[r2SCAN+rVV10] HgSnBi2 [R-3m]: rigidity modulus = 17.7 GPa, modulus of elasticity = 48.0 GPa, Poisson ratio = 0.35, crystal density = 10.3 g/cm3, K = 54.7 GPa, universal anisotropy index A^U = 5.4
[r2SCAN+U] Zn2FeTaO6 [P21/m]: average Zn Bader charge = 1.36 e, average Fe Bader charge = 1.97 e, average Ta Bader charge = 3.01 e, average O Bader charge = -1.28 e
[r2SCAN meta-GGA] LiEu2IrO6 [P21/c]: μ_0M_s = 0.99 T, spin polarization ratio at the Fermi level = 100 %
[r2SCAN meta-GGA] Sr2YInS5 [Cmc21]: average electron effective mass = 0.41 m_0